transition-state theory on HSE06-D3(BJ)//r2SCAN+rVV10 gives the reaction [C5H7O2]* + Mo(C6H6)2 → [C5H7O2]Mo(C6H6)* + C6H6 at a full inhibitor layer of acetylacetone (enol) (bound by Hacac + NH2* → C5H7O2* + NH3; 3.4 per nm²) on a-Si$_3$N$_4$ with 4.3 NH$_2$/nm² and 4.3 NH/nm² (1.16 nm² surface unit cell, gas-phase pressure of 10 Pa) (remark: not checked against measurements; a structure isn't fully relaxed; from a constrained structure, not a true saddle; its edge-sharing tetrahedra may be unusually reactive; one patch of a glass that a learned potential made; the slab has a lower form; the top may be a constrained point on the way into the layer; with estimated vibrations) a log10 of the net rate per site in s⁻¹, ignoring competing reactions (150 °C) of -17.2, a log10 of the net rate per site in s⁻¹, ignoring competing reactions (250 °C) of -14.0 and a log10 of the net rate per site in s⁻¹, ignoring competing reactions (350 °C) of -11.8.

HSE06 ΔSCF on r2SCAN geometries gives a Ga atom (neighbours O at 1.80, 1.81, 1.84 and 1.95 Å; nearest metal Zn at 3.06 Å; 2.32 Å from the defect) at interstitial H (charge +1; as a hydroxyl; nearest metals Ga at 2.3 Å, Zn at 2.6 Å, Zn at 2.9 Å, Zn at 3.6 Å and Zn at 3.6 Å) in amorphous InGaZnO4 of low density (5.53 g/cm³) (remark: not checked against measurements; a learned potential made the glass; includes a lasting rearrangement of the glass; without the cell's charged background, about 0.2 eV higher per unit of positive charge) a core-level Ga 2p binding-energy shift (relative to its element's mean in the defect-free film) of -0.04 eV.